Simulation summary

When an O atom (bonded to 3 Ga; 3.78 Å from the defect) at interstitial H (charge +1; as a hydroxyl; nearest metals Ga at 2.4 Å, In at 2.7 Å, Ga at 2.8 Å, Zn at 2.9 Å and In at 3.5 Å) in low-density a-InGaZnO4 model with ρ = 5.53 g·cm⁻³ is calculated with r²SCAN (remark: such values missed their lab check; a learned potential made the glass), the quadrupole coupling C_Q of ¹⁷O is 4.58 MHz and the field-gradient asymmetry η is 0.37.